Computed values

YVFe4 intermetallic (F-43m, cubic) was studied in r²SCAN, where its mean Bader basin volume (Y) equals 14.0 Å³, its mean Bader basin volume (V) equals 14.1 Å³ and its mean Bader basin volume (Fe) equals 15.2 Å³.
Within r²SCAN+rVV10, BeGeSb2 (I-42d, tetragonal) is found to have a mean Bader basin volume (Be) of 3.5 Å³, a mean Bader basin volume (Ge) of 23.9 Å³ and a mean Bader basin volume (Sb) of 36.5 Å³.
Within r²SCAN, MnRh6SiAs3 (P-6m2) is found to have a mean Bader basin volume (Mn) of 12.9 Å³, a mean Bader basin volume (Rh) of 15.6 Å³, a mean Bader basin volume (Si) of 9.6 Å³ and a mean Bader basin volume (As) of 15.2 Å³.
LaAgAl2Si (I4mm) was studied in r²SCAN, where its mean Bader basin volume (La) equals 22.6 Å³, its mean Bader basin volume (Ag) equals 28.1 Å³, its mean Bader basin volume (Al) equals 11.3 Å³ and its mean Bader basin volume (Si) equals 27.6 Å³.
Within r²SCAN+rVV10, C2H7N7 (Pnma, orthorhombic) is found to have a mean Bader basin volume (C) of 7.8 Å³, a mean Bader basin volume (H) of 4.7 Å³ and a mean Bader basin volume (N) of 14.4 Å³.
Within r²SCAN, CoPd (Pmma) is found to have a mean Bader basin volume (Co) of 10.9 Å³ and a mean Bader basin volume (Pd) of 15.4 Å³.
Within r²SCAN, La2MgAl (P4/mmm) is found to have a mean Bader basin volume (La) of 28.5 Å³, a mean Bader basin volume (Mg) of 28.7 Å³ and a mean Bader basin volume (Al) of 32.8 Å³.
NdBr2F (R3m, rhombohedral) was studied in r²SCAN+rVV10, where its mean Bader basin volume (Nd) equals 17.4 Å³, its mean Bader basin volume (Br) equals 36.5 Å³ and its mean Bader basin volume (F) equals 11.6 Å³.